L12 Pt3In [Pm-3m] | DFT (r2SCAN) | formation energy -0.43 eV/atom